Calculations on BrLu3O4 in Cmcm (temperature: 300) with Boltzmann equation in r²SCAN yield an isotropic average of the lattice thermal conductivity at room temperature at the r2SCAN level of 6.9 W/m-K, a worst-direction phonon thermal conductivity k_ph at room temperature (Boltzmann transport, r2SCAN) of 4.97 W/m-K, an anisotropy factor κ_lat(max)/κ_lat(min) at room temperature from the BTE with the r2SCAN meta-GGA of 1.67, a mean relative phonon linewidth at room temperature (r2SCAN) of 1.3 % and a fractional contribution of intermode tunnelling to κ_ph at room temperature from the phonon Boltzmann equation in r2SCAN of 3.28 %.

Calculations on ZnO2 in Pa-3 (temperature: 300) with Boltzmann equation in r²SCAN yield an isotropic average of the lattice thermal conductivity at room temperature at the r2SCAN level of 12.8 W/m-K, a worst-direction phonon thermal conductivity k_ph at room temperature (Boltzmann transport, r2SCAN) of 12.83 W/m-K, an anisotropy factor κ_lat(max)/κ_lat(min) at room temperature from the BTE with the r2SCAN meta-GGA of 1.00, a mean relative phonon linewidth at room temperature (BTE, r2SCAN) of 2.34 % and a fractional contribution of intermode tunnelling to κ_ph at room temperature from the phonon Boltzmann equation in r2SCAN of 3.50 %.

Calculations on tungsten dinitride in P-6m2 (temperature: 300) with Boltzmann equation in r²SCAN yield an isotropic average of the lattice thermal conductivity at room temperature at the r2SCAN level of 282.0 W/m-K, a worst-direction phonon thermal conductivity k_ph at room temperature (Boltzmann transport, r2SCAN) of 268.40 W/m-K, an anisotropy factor κ_lat(max)/κ_lat(min) at room temperature from the BTE with the r2SCAN meta-GGA of 1.15, a mean relative phonon linewidth at room temperature (BTE, r2SCAN) of 0.10 % and a fractional contribution of intermode tunnelling to κ_ph at room temperature from the phonon Boltzmann equation in r2SCAN of 0.00 %.

With Boltzmann equation in r²SCAN, we obtain for NiAs-type nickel monosulfide (temperature: 300) (remark: without scattering by spins) an isotropic average of the lattice thermal conductivity at room temperature at the r2SCAN level of 6.1 W/m-K, a worst-direction phonon thermal conductivity k_ph at room temperature (Boltzmann transport, r2SCAN) of 6.05 W/m-K and an anisotropy factor κ_lat(max)/κ_lat(min) at room temperature from the BTE with the r2SCAN meta-GGA of 1.01.

With Boltzmann equation in r²SCAN, we obtain for AcTaO4 in P21/c (temperature: 300) an isotropic average of the lattice thermal conductivity at room temperature at the r2SCAN level of 1.25 W/m-K, a worst-direction phonon thermal conductivity k_ph at room temperature (Boltzmann transport, r2SCAN) of 1.07 W/m-K, an anisotropy factor κ_lat(max)/κ_lat(min) at room temperature from the BTE with the r2SCAN meta-GGA of 1.28, a mean relative phonon linewidth at room temperature (r2SCAN) of 3.5 % and a fractional contribution of intermode tunnelling to κ_ph at room temperature from the phonon Boltzmann equation in r2SCAN of 43.00 %.

Calculations on wurtzite BeTe in P63mc (temperature: 300) with Boltzmann equation in r²SCAN yield an isotropic average of the lattice thermal conductivity at room temperature at the r2SCAN level of 60.2 W/m-K, a worst-direction phonon thermal conductivity k_ph at room temperature (Boltzmann transport, r2SCAN) of 58.06 W/m-K, an anisotropy factor κ_lat(max)/κ_lat(min) at room temperature from the BTE with the r2SCAN meta-GGA of 1.06, a mean relative phonon linewidth at room temperature (BTE, r2SCAN) of 0.25 % and a fractional contribution of intermode tunnelling to κ_ph at room temperature from the phonon Boltzmann equation in r2SCAN of 0.05 %.

With Boltzmann equation in r²SCAN, we obtain for Al4As5Ga in I-4 (temperature: 300) an isotropic average of the lattice thermal conductivity at room temperature at the r2SCAN level of 46.3 W/m-K, a worst-direction phonon thermal conductivity k_ph at room temperature (Boltzmann transport, r2SCAN) of 44.72 W/m-K, an anisotropy factor κ_lat(max)/κ_lat(min) at room temperature from the BTE with the r2SCAN meta-GGA of 1.05, a mean relative phonon linewidth at room temperature (BTE, r2SCAN) of 0.32 % and a fractional contribution of intermode tunnelling to κ_ph at room temperature from the phonon Boltzmann equation in r2SCAN of 0.27 %.

With Boltzmann equation in r²SCAN, we obtain for Mg4O34Zr15 in P-1 (temperature: 300) an isotropic average of the lattice thermal conductivity at room temperature at the r2SCAN level of 1.82 W/m-K, a worst-direction phonon thermal conductivity k_ph at room temperature (Boltzmann transport, r2SCAN) of 1.68 W/m-K, an anisotropy factor κ_lat(max)/κ_lat(min) at room temperature from the BTE with the r2SCAN meta-GGA of 1.17, a mean relative phonon linewidth at room temperature (BTE, r2SCAN) of 5.33 % and a fractional contribution of intermode tunnelling to κ_ph at room temperature from the phonon Boltzmann equation in r2SCAN of 59.14 %.